## α-Fe$_{6}$Ga$_{5}$, (10$\bar{1}$) face
r²SCAN results
surface energy per unit area: 1.6 J/m2

## lanthanum aluminum iridium oxide La$_{2}$AlIrO$_{6}$ in P2$_{1}$/c, (11$\bar{2}$) face
r²SCAN results
surface energy per unit area: 1.5 J/m2

## H5 N1 Na2 in Cm, (001) face
r²SCAN+rVV10 results
surface energy per unit area: 0.3 J/m2

## hafnium zirconium nitride HfZr$_{4}$N$_{6}$ in Cmcm, (130) face
r²SCAN results
surface energy per unit area: 1.6 J/m2

## FeNiSn in Cmcm, (130) surface
r²SCAN results
surface energy per unit area: 1.3 J/m2

## palladium hafnium oxide PdHf$_{15}$O$_{32}$ in P1, ($\bar{3}$11) face
r²SCAN results
remark: may be polar
surface energy per unit area: 1.4 J/m2

## TiSi3C4 in R3m, (11-26) surface
r²SCAN results
remark: may be polar
surface energy per unit area: 2.8 J/m2

## Na6WSiS8 in I-4, (112) surface
r²SCAN results
surface energy per unit area: 0.2 J/m2

## Sr4La5In5Ta2O24 in P-1, (010) surface
r²SCAN results
remark: may be polar
surface energy per unit area: 1.3 J/m2

## Bi3SBr7 in P3m1, (10-12) surface
r²SCAN+D4 results
surface energy per unit area: 0.2 J/m2

## Bi2 C3 N6 in R$\bar{3}$c, (11$\bar{2}$0) face
r²SCAN results
surface energy per unit area: 0.2 J/m2

## CoNiB in P4/mbm, (001) surface
r²SCAN results
surface energy per unit area: 2.8 J/m2

## Cu3Ge2Nb2O12 in C2/m, (001) surface
r²SCAN+U results
surface energy per unit area: 1.1 J/m2

## B4 C1 Cs1 N3 in P6$_{3}$/mmc, (0001) face
r²SCAN results
remark: may be polar
surface energy per unit area: 0.6 J/m2

## Ba2AuAs in Fm-3m, (110) surface
r²SCAN results
surface energy per unit area: 0.6 J/m2

## K19BaO(CN2)8F3 in Cm, (40-1) surface
r²SCAN+rVV10 results
surface energy per unit area: 0.4 J/m2